DFT results

orthorhombic Mo3NbTi2 (Amm2) / r²SCAN / unit cell dimension a: 3.207 angstrom / lattice parameter b: 4.381 angstrom / cell parameter along the c axis: 13.82 angstrom / theoretical density: 8.149 g/cc / avg. NN distance rNN: 2.715 angstrom / shortest interatomic distance d_min: 2.707 angstrom
monoclinic As3K4PSi2 (Cm) / GGA-PBEsol / directionally averaged hole effective mass (harmonic mean): 0.837 mₑ / modulus of rigidity (Hill average): 11.59 GPa / VRH Young's modulus: 29.96 GPa / highest Γ-point phonon frequency of the simulation cell: 456.6 cm⁻¹ / energy of mixing ΔE_mix (reference states: K2SiP2 and K2SiAs2, both in space group Ibam): 1.356 meV/atom / Voigt-Reuss-Hill Poisson ratio ν_VRH: 0.292
tetragonal AlPd3 (P4/mbm), neutral Pd vacancy (site 2 of 3), Al-rich limit, 32-atom supercell / PET-OMat-S (machine-learned potential) (remark: doubtful: a label or description may not fit the structure that was computed) / formation energy E_f: 0.53 eV
BaSr2CaSe4 (P2/m), Sb substituting for Se (next to 2 Ba, 1 Ca and 3 Sr), 1 in 16 / DD-RSH-CAM (remark: doubtful: the run may have ended in a false, metastable or unconverged electronic or spin state) / calculated largest energy gap near the Fermi level: 1.830 eV / calculated HOMO-LUMO gap: 0.000 eV
rhombohedral KO3Ru (R-3m), Fe substituting for Ru, on 1 of 8 sublattice sites / AM05 / average DOS within approximately ±0.4 eV of the Fermi level: 0.342 states/eV per atom / near-EF spin polarization: -5.81 % / total magnetic moment per cell: 1.539 μ_B / maximum atom-resolved spin moment: 1.198 μ_B
orthorhombic Br3CuK2 (Pnma), Se substituting for Br (site 1 of 3), on 1 of 24 sublattice sites / LDA (remark: doubtful: it includes the strain energy of another functional's geometry) / energy of substitution: 2.70 eV
monoclinic Al3AsGa2Sb4 (Cm) / PET-OMat-S (machine-learned potential) (remark: without LO-TO splitting) / highest optical phonon frequency at Γ: 329 cm⁻¹
rhombohedral As2GeTe4 (R-3m), I substituting for Te (6-fold site), on 1 of 16 sublattice sites / r²SCAN+rVV10 / energy of substitution: 0.12 eV
trigonal Ga3N2P (P3m1), neutral Ga vacancy (next to 1 N), 24-atom supercell, referenced to the pure elements / HSE (remark: doubtful: it includes the strain energy of another functional's geometry) / formation energy E_f: 2.01 eV
Ag2CdSiSeTe3 (Cm) / HSE / calculated bandgap: 1.09 eV
monoclinic CoPdY4(001) slab (C2/c), 10.2 Å thick film / MACE-MPA-0 (machine-learned potential) / γ_surf: 0.88 J m⁻²
tetragonal As2AuPdSr(100) slab (P4/nmm), 8.9 Å thick film / vdW-DF3-opt1 / workfunction: 4.23 eV
cubic MgRh2 (Fd-3m) / optB88-vdW / average DOS within approximately ±0.4 eV of the Fermi level: 1.055 states/eV per atom
monoclinic Ag2CaF8Zn (C2/m) / GGA-PBEsol / ΔHf: -2.05 eV atom⁻¹
tetragonal Rh2SnTi(100) slab (I4/mmm), 6.1 Å thick film / r²SCAN / γ_surf: 2.02 J m⁻²
orthorhombic Mg2PdY (Cmcm), Pt substituting for Pd, on 1 of 6 sublattice sites / PET-MAD-S 1.6 (machine-learned potential) / energy of substitution: -0.86 eV
Rb2MnHgCl6 (R-3), (11-20) surface, 10.9 Å film / GGA-PBEsol (remark: not the ground state) / conduction band minimum below the vacuum level: 4.54 eV
trigonal LaP2Pt2Sr (P-3m1) / MACE-MPA-0 (machine-learned potential) / elastic stiffness constant C44: 35.47 GPa / Voigt-Reuss-Hill Poisson ratio ν_VRH: 0.315 / aggregate compressional wave velocity VP: 4.214 km/s / transverse elastic wave velocity in the polycrystal: 2.192 km/s / θD from the mean sound velocity: 261.8 K
monoclinic GdO2(010) slab (C2/m), 7.8 Å thick film / HISS / conduction band minimum below the vacuum level: 0.96 eV
tetragonal AgAuSc(100) slab (P4/nmm), 8.8 Å thick film / optB88-vdW (remark: doubtful: it includes the strain energy of another functional's geometry) / γ_surf: 1.69 J m⁻²
trigonal InS3Si (P-31m), 2D slab, 3-layer / HSE06+D3 / calculated bandgap: 2.55 eV
Mg4Rh3Cu (I4/mmm) / GGA-PBEsol / ΔHf: -0.35 eV atom⁻¹
cubic Ag3AuIn8(111) slab (Pm-3m), 3.8 Å thick film / r²SCAN / workfunction: 4.23 eV
tetragonal AgPd2Sr2(100) slab (P4/mbm), 14.8 Å thick film / r²SCAN / average DOS within approximately ±0.2 eV of the Fermi level: 0.404 states/eV per atom